Simulation summary

[PBEsol] (010)-oriented ScNb2B4 surface [Immm, No. 71], 5.0 Å film: surface energy = 3.94 J/m^2
[HSE06] (010)-oriented V3Mo3Al surface [P-1, No. 2], 11.3 Å film (remark: doubtful: it includes the strain energy of another functional's geometry): surface energy = 2.81 J/m^2
[HSE12s] (010)-oriented Rb2CdFCl3 surface [Immm, No. 71], 12.9 Å film (remark: doubtful: it includes the strain energy of another functional's geometry): surface energy = 0.20 J/m^2
[vdW-DF3-opt2] (010)-oriented Zn2Ga3Al3 surface [Immm, No. 71], 9.9 Å film (remark: doubtful: it includes the strain energy of another functional's geometry): surface energy = 0.79 J/m^2